Rb2Mg(H2P2O7)2·2H2O (space group P-1), p-type carriers | HSE06 + spin-orbit coupling (remark: The holes are so heavy that they may hop rather than move in bands, which the calculation assumes) | absolute Seebeck coefficient S(T = 900 K) at doping level N = 1e+18 cm⁻³ 839 μV/K | absolute Seebeck coefficient S(T = 900 K) at doping level N = 1e+19 cm⁻³ 640 μV/K | absolute Seebeck coefficient S(T = 900 K) at doping level N = 1e+20 cm⁻³ 442 μV/K | absolute Seebeck coefficient S(T = 900 K) at doping level N = 1e+21 cm⁻³ 242 μV/K